Formula & Symmetry & System & measured & Method & Remark & Surface energy [J/m²] \\
\hline
(112̄0)-oriented trigonal MgS₂SeZn₂ surface & P3m1 & film thickness 3.9 Å & - & PBEsol+D3(BJ) & doubtful: it includes the strain energy of another functional's geometry & 0.72 \\
(100)-oriented orthorhombic CoFe₂ surface & Fmmm & film thickness 7.1 Å & - & WC & doubtful: it includes the strain energy of another functional's geometry & 2.89 \\
rutile SnO2 & P42/mnm & (100) surface, 11.9 Å film & - & r2SCAN & doubtful: it includes the strain energy of another functional's geometry & 1.48 \\
(110)-oriented L10 CoPt surface & P4/mmm & film thickness 7.5 Å & - & PBE & doubtful: it includes the strain energy of another functional's geometry & 2.34 \\
karrooite (MgO₅Ti₂) & - & (001) surface plane, film thickness 5.0 Å & - & SevenNet-l3i5 (machine-learned potential) & - & 1.11 \\
(101̄0)-oriented stage-1 C₆Li surface & - & film thickness 7.5 Å & - & PBEsol & - & 4.05 \\
(112̄0)-oriented NiAs-type NiS surface & - & film thickness 5.1 Å & - & SevenNet-l3i5 (machine-learned potential) & - & 0.28 \\
L12 MnPt3 & Pm-3m & (111) surface, 8.9 Å film & - & PBEsol & - & 2.01 \\
(110)-oriented cubic CuTe surface & Fm3̄m & film thickness 3.8 Å & - & LDA & doubtful: it includes the strain energy of another functional's geometry & 0.77 \\
(010)-oriented MnP-type PtSi surface & - & film thickness 5.5 Å & - & AM05 & - & 1.81 \\
ZrTiO4 & I-4m2 & (100) surface, 3.9 Å film & - & PBEsol & - & 0.66 \\
(0001)-oriented rhombohedral O₃Y₂ surface & R3̄c & film thickness 12.7 Å & O3Y2 (cubic, Ia-3): mean surface energy 1.66 J/m² (surface enthalpy) & PBE & - & 1.36 \\
(100)-oriented tetragonal Au₂Ca₂Pb surface & P4/mbm & film thickness 4.0 Å & - & PET-OMAD-S (machine-learned potential) & - & 0.83 \\
(110)-oriented bcc V surface & - & film thickness 6.3 Å & V (bcc, Im-3m): mean surface energy 2.5 J/m² & PET-OMAD-S (machine-learned potential) & - & 2.49 \\
PdNiBiSb & P3m1 & (11-20) surface, 4.1 Å film & - & PET-OMat-S (machine-learned potential) & - & 0.52 \\
In4AlP5 & I-4 & (100) surface, 18.5 Å film & - & PBE & - & 0.88 \\